formula; symmetry; case; method; remark; result
CaSbAsO6; P-31c; electrons; r2SCAN with spin–orbit coupling; -; "Seebeck coefficient (1e+18 cm⁻³ doping, 600 K) -480 μV K⁻¹; Seebeck coefficient (1e+19 cm⁻³ doping, 600 K) -286 μV K⁻¹; Seebeck coefficient (1e+20 cm⁻³ doping, 600 K) -117 μV K⁻¹"
Tl2GeO3; Cmc2_1, No. 36; -; r2SCAN+rVV10; -; "thallium phonon band centre 60 cm-1; germanium phonon band centre 283 cm-1; oxygen phonon band centre 405 cm-1"
Na4Ga3Ge3O12Cl sodalite; -; -; r²SCAN; signs depend on the cell's orientation; lattice contribution to the linear electro-optic coefficient r41 -0.46 pm/V
tin vanadium oxide (SnVO4); Cmmm, No. 65; -; r2SCAN+U; -; "tin phonon band centre 211 cm-1; vanadium phonon band centre 297 cm-1; oxygen phonon band centre 463 cm-1"
strontium gold fluoride (Sr2AuF6); Cmce, No. 64; -; r²SCAN; without LO-TO splitting; highest optical phonon frequency at Γ 466 cm-1
RbC4O2N2H3S; C2/m; -; r²SCAN; -; "rubidium phonon band centre 65 cm-1; carbon phonon band centre 909 cm-1; oxygen phonon band centre 480 cm-1; nitrogen phonon band centre 758 cm-1; hydrogen phonon band centre 1703 cm-1; sulfur phonon band centre 238 cm-1"
lanthanum hafnium oxide (La2HfO5); C2/c, No. 15; positive charge carriers (holes); r2SCAN with spin–orbit coupling; -; "Seebeck coefficient (1e+18 cm⁻³ doping, 600 K) 789 μV K⁻¹; Seebeck coefficient (1e+19 cm⁻³ doping, 600 K) 590 μV K⁻¹; Seebeck coefficient (1e+20 cm⁻³ doping, 600 K) 392 μV K⁻¹; Seebeck coefficient (1e+21 cm⁻³ doping, 600 K) 196 μV K⁻¹"
CsZn4(BO3)3; P2/c, No. 13; T = 300 K; r²SCAN; -; "ω at 50% κph accumulation (100 nm grains) 46 cm-1; ω at 90% κph accumulation (100 nm grains) 123 cm-1"
Sr4As2O; I4/mmm; -; r2SCAN+rVV10; -; "square root of the per-axis mean-square displacement (MSD) of Sr at 0 K 0.047 Å; square root of the per-axis mean-square displacement (MSD) of As at 0 K 0.046 Å; square root of the per-axis mean-square displacement (MSD) of O at 0 K 0.076 Å"
Y2Se3; C2/m; -; r2SCAN with spin–orbit coupling; -; intrinsic S at T = 900 K (DOS scattering model) -294 μV K⁻¹
intermetallic Pd3Ga7; Im-3m, No. 229; positive charge carriers (holes); HSE06 with spin–orbit coupling; -; "Seebeck coefficient (1e+18 cm⁻³ doping, 900 K) 4 μV K⁻¹; Seebeck coefficient (1e+19 cm⁻³ doping, 900 K) 4 μV K⁻¹; Seebeck coefficient (1e+20 cm⁻³ doping, 900 K) 4 μV K⁻¹; Seebeck coefficient (1e+21 cm⁻³ doping, 900 K) 3 μV K⁻¹"
MgInAlS4; I-4; electrons; HSE06 with spin–orbit coupling; -; "Seebeck coefficient (1e+18 cm⁻³ doping, 900 K) -487 μV K⁻¹; Seebeck coefficient (1e+19 cm⁻³ doping, 900 K) -292 μV K⁻¹; Seebeck coefficient (1e+20 cm⁻³ doping, 900 K) -123 μV K⁻¹"
iron ruthenium telluride (FeRuTe4); P2/m, No. 10; T = 300 K; r²SCAN; -; "lattice thermal conductivity along the a axis within a single 100 nm grain 9.8 W m⁻¹ K⁻¹; b-axis lattice thermal conductivity of a single 100 nm grain 11 W m⁻¹ K⁻¹; lattice thermal conductivity κL of an individual 100 nm crystallite along the c axis 8.7 W m⁻¹ K⁻¹"
gallium aluminum arsenide (GaAl3As4); P-43m, No. 215; T = 300 K; r²SCAN; -; "phonon thermal conductivity (κph) 48 W m⁻¹ K⁻¹; lattice contribution to thermal conductivity in the isotopically pure limit 49 W m⁻¹ K⁻¹; lattice thermal conductivity including grain-boundary scattering (100 nm grains) 16 W m⁻¹ K⁻¹; thermal diffusivity of the lattice 30 mm²/s; CV/V 1.62 MJ/(m³ K); specific-heat-weighted anharmonic phonon linewidth in percent of frequency 0.31"
tantalum rhodium silicide (TaRhSi); Pnma, No. 62; -; r2SCAN with spin–orbit coupling; The undoped crystal's own electrons and holes change the coefficient by 10 μV/K or more up to 10²¹ per cm³ at 300 K, up to 10²¹ at 600 K and up to 10²¹ at 900 K, and the second set's often at heavier doping and lower temperature too. Those values hang on the overlap, and on giving electrons and holes the same relaxation time. HSE06 gives these bands no gap; "relaxation-time-normalized electrical conductivity of the undoped crystal parallel to the c axis at 300 K 44 ×10¹⁸ per Ω m s; relaxation-time-normalized electrical conductivity of the undoped crystal parallel to the c axis at 600 K 43 ×10¹⁸ per Ω m s; relaxation-time-normalized electrical conductivity of the undoped crystal parallel to the c axis at 900 K 44 ×10¹⁸ per Ω m s"
Ba2FeO3F; P4/nmm, No. 129; -; r2SCAN+U; -; "u_rms of Ba along c at 298 K 0.077 Å; rms displacement of Ba perpendicular to c at 298 K 0.080 Å; u_rms of Fe along c at 298 K 0.078 Å; rms displacement of Fe perpendicular to c at 298 K 0.067 Å; u_rms of O along c at 298 K 0.094 Å; rms displacement of O perpendicular to c at 298 K 0.085 Å"
strontium bismuth oxide (Sr7Bi3O2); I4/mmm, No. 139; -; PBEsol with spin–orbit coupling; -; "resistivity ρa at T = 300 K 71 μΩ cm; ρc(300 K) 170 μΩ cm"
chromium vanadium sulfide (CrVS3); P2_1/m, No. 11; -; r²SCAN; -; "square root of the per-axis mean-square displacement (MSD) of Cr at 0 K 0.041 Å; square root of the per-axis mean-square displacement (MSD) of V at 0 K 0.044 Å; square root of the per-axis mean-square displacement (MSD) of S at 0 K 0.048 Å"
CaCrB3O7; Cmme, No. 67; -; r2SCAN+U; -; "vibrational free energy F_vib at T = 50 K 109 meV/atom; vibrational free energy F_vib at T = 100 K 109 meV/atom; vibrational free energy F_vib at T = 200 K 105 meV/atom; vibrational free energy F_vib at T = 298 K 96 meV/atom; vibrational free energy F_vib at T = 600 K 42 meV/atom; vibrational free energy F_vib at T = 1000 K -79 meV/atom"
AuSbTe; C2/c, No. 15; T = 600 K; r2SCAN+rVV10; -; "median velocity of phonons carrying heat along the best-conducting direction 1.1 km/s; median τph (heat carriers, highest-κ direction) 12 ps"
BiO(NO3); Aem2, No. 39; -; r²SCAN; -; "refractive index for polarisation parallel to the a-axis 1.943; refractive index nb (E ∥ b) 2.126; index of refraction for c-polarized light 1.963"
intermetallic ThNiIn; P-62m, No. 189; -; PBEsol with spin–orbit coupling; -; "resistivity ρa at T = 300 K 76 μΩ cm; ρc(300 K) 40 μΩ cm"
magnesium niobium oxide (MgNb4O10); P1, No. 1; CB electrons; r2SCAN with spin–orbit coupling; The undoped crystal's own electrons and holes change the coefficient by 10 μV/K or more up to 10¹⁹ per cm³ at 600 K and up to 10²⁰ at 900 K, and the second set's often at heavier doping and lower temperature too. Those values hang on the gap, and on giving electrons and holes the same relaxation time. r2SCAN usually makes a gap too narrow. HSE06 gives these bands a gap of 1.26 eV; "(S²σ/τ)_max at T = 300 K 12 ×10¹⁰ W/(m K² s); (S²σ/τ)_max at T = 600 K 25 ×10¹⁰ W/(m K² s); (S²σ/τ)_max at T = 900 K 33 ×10¹⁰ W/(m K² s)"
Ir3Si; I4/mcm; -; r²SCAN; -; "average linear TEC at T = 100 K 4.9 10⁻⁶/K; average linear TEC at T = 200 K 6.8 10⁻⁶/K; average linear TEC at T = 300 K 7.3 10⁻⁶/K; average linear TEC at T = 400 K 7.6 10⁻⁶/K; average linear TEC at T = 500 K 7.7 10⁻⁶/K; average linear TEC at T = 700 K 7.9 10⁻⁶/K"
AgNO3; R3c, No. 161; CB electrons; r2SCAN with spin–orbit coupling; -; "Seebeck coefficient (1e+18 cm⁻³ doping, 300 K) -582 μV K⁻¹; Seebeck coefficient (1e+19 cm⁻³ doping, 300 K) -384 μV K⁻¹; Seebeck coefficient (1e+20 cm⁻³ doping, 300 K) -195 μV K⁻¹; Seebeck coefficient (1e+21 cm⁻³ doping, 300 K) -58 μV K⁻¹"
Zr2Se; Pnnm; at 600 K; r²SCAN; "metallic, and in good metals electrons carry most of the heat; the lattice part leaves out scattering by electrons, so may be too high"; "phonon thermal conductivity (κph) 3.0 W m⁻¹ K⁻¹; lattice contribution to thermal conductivity in the isotopically pure limit 3.1 W m⁻¹ K⁻¹; lattice thermal conductivity including grain-boundary scattering (100 nm grains) 2.5 W m⁻¹ K⁻¹; thermal diffusivity of the lattice 1.5 mm²/s; CV/V 2.01 MJ/(m³ K); specific-heat-weighted anharmonic phonon linewidth in percent of frequency 1.1"
BiGeSbO6; P312, No. 149; -; r²SCAN; without LO-TO splitting; highest optical phonon frequency at Γ 694 cm-1
bismuth iron oxide (Bi3FeO6); Cmc2_1, No. 36; -; r2SCAN+U; has imaginary modes; "min. phonon freq. (imag. as negative) -91 cm-1; maximum phonon frequency 650 cm-1; highest zone-center longitudinal optical phonon frequency 650 cm-1"
strontium calcium sulfide (SrCa3S4); Cmmm, No. 65; T = 600 K; r²SCAN; -; "phonon thermal conductivity (κph) 4.8 W m⁻¹ K⁻¹; lattice contribution to thermal conductivity in the isotopically pure limit 4.9 W m⁻¹ K⁻¹; lattice thermal conductivity including grain-boundary scattering (100 nm grains) 3.3 W m⁻¹ K⁻¹; thermal diffusivity of the lattice 2.9 mm²/s; CV/V 1.68 MJ/(m³ K); specific-heat-weighted anharmonic phonon linewidth in percent of frequency 2.5"
magnesium molybdenum sulfide (MgMo3S4); P-1, No. 2; -; r2SCAN with spin–orbit coupling; The undoped crystal's own electrons and holes change the coefficient by 10 μV/K or more up to 10¹⁸ per cm³ at 900 K, and the second set's often at heavier doping and lower temperature too. Those values hang on the gap, and on giving electrons and holes the same relaxation time. r2SCAN usually makes a gap too narrow. HSE06 gives these bands a gap of 1.89 eV; ni at 900 K 1.7e+17 cm⁻³
Rb2SnSbH; P2_1/m, No. 11; -; r2SCAN+rVV10; -; "rubidium phonon band centre 68 cm-1; tin phonon band centre 97 cm-1; antimony phonon band centre 90 cm-1; hydrogen phonon band centre 853 cm-1"
potassium hafnium oxide (K4Hf5O12); P-3m1, No. 164; -; r²SCAN; has imaginary modes; maximum phonon frequency 898 cm-1